First-principles data

Within DFT (r2SCAN), NaAuO2 [C2/m] is found to have a crystallographic density Dx of 7.77 g/cc.
Within DFT (r2SCAN), BeSc2S4 [Fd-3m, No. 227] is found to have a crystallographic density Dx of 2.84 g/cc, a ΔE vs. competing phases of 76 meV/atom and an E_coh per atom of 5.22 eV atom⁻¹.
CsCl-type YbIr was studied in DFT (r2SCAN), where its crystallographic density Dx equals 16.04 g/cc, its ΔE vs. competing phases equals 65 meV/atom, its E_coh per atom equals 5.20 eV atom⁻¹ and its electronic DOS g(EF) equals 1.67 per eV per atom.
MoRuP2 [P63/mmc] was studied in DFT (r2SCAN), where its crystallographic density Dx equals 7.54 g/cc, its ΔE vs. competing phases equals 94 meV/atom, its E_coh per atom equals 5.25 eV atom⁻¹ and its electronic DOS g(EF) equals 0.40 per eV per atom.
SrCa2Rh [Cmcm, No. 63] was studied in DFT (r2SCAN), where its crystallographic density Dx equals 3.50 g/cc, its ΔE vs. competing phases equals 26 meV/atom, its E_coh per atom equals 3.11 eV atom⁻¹ and its electronic DOS g(EF) equals 0.59 per eV per atom.
Within DFT (r2SCAN), MgTlSb [P-62m] is found to have a crystallographic density Dx of 6.82 g/cc, a ΔE vs. competing phases of 123 meV/atom, an E_coh per atom of 2.31 eV atom⁻¹ and an electronic DOS g(EF) of 0.27 per eV per atom.
Within r2SCAN+rVV10, CsScSn2O6 [C2/m, No. 12] is found to have a crystallographic density Dx of 5.50 g/cc, a ΔE vs. competing phases of 13 meV/atom and an E_coh per atom of 5.32 eV atom⁻¹.
RbAg2P4 [I4/mmm] was studied in DFT (r2SCAN), where its crystallographic density Dx equals 4.45 g/cc, its ΔE vs. competing phases equals 78 meV/atom, its E_coh per atom equals 3.05 eV atom⁻¹ and its electronic DOS g(EF) equals 0.22 per eV per atom.
AlSb (aluminum antimonide) was studied in r2SCAN+rVV10, where its crystallographic density Dx equals 4.23 g/cc, its ΔE vs. competing phases equals -232 meV/atom and its E_coh per atom equals 3.50 eV atom⁻¹. In the lab, it shows a density of 4.26 g/cm³ (cubic, 298 K) and a cohesive energy of 160 kcal/mol.
Within DFT (r2SCAN), SrZnGeSe4 [I222, No. 23] is found to have a crystallographic density Dx of 4.75 g/cc, a ΔE vs. competing phases of 5 meV/atom and an E_coh per atom of 3.53 eV atom⁻¹.
Within DFT (r2SCAN), AgInGeSe4 [I-4, No. 82] is found to have a crystallographic density Dx of 5.39 g/cc, a ΔE vs. competing phases of 22 meV/atom and an E_coh per atom of 3.18 eV atom⁻¹.
Within DFT (r2SCAN), CaGa2As2 [R-3m, No. 166] is found to have a crystallographic density Dx of 4.77 g/cc, a ΔE vs. competing phases of -21 meV/atom and an E_coh per atom of 3.48 eV atom⁻¹. Measurements on CaGa2As2 (trigonal) find a density of 4.793 g/cm³ (200 K, calculated from X-ray cell).